crystal & system & functional & remark & initial-state Bader charge of Pt (no core hole) [e] & Bader charge of Pt with the core hole (hole charge included) [e] \\
\hline
bare Pt(111) & surface Pt atom (bonded to 9 Pt, and to N and Hf of the adsorbate; 0.3 Å above the adsorbate-free surface's top heavy atom) beside the adsorbed product of the step Hf(NMe2)4 → Hf(NMe2)3* + NMe2*, coverage 0.94 per nm² & r2SCAN on r2SCAN+rVV10 geometries & the program warned about the relaxation's electronic state; the product may have lower forms & 0.06 & 0.10 \\